tetragonal Na2CoSn5 (#122) by r2SCAN → total magnetic moment per atom 0.00 μB/atom
trigonal PdIn2SiSe6 (#144) by r2SCAN → total magnetic moment per atom 0.00 μB/atom
Bi3InTe6 (P21/m) by r2SCAN+rVV10 → total magnetic moment per atom 0.00 μB/atom
trigonal FeTe2 (#164) by rev-vdW-DF2 → total magnetic moment per atom 0.00 μB/atom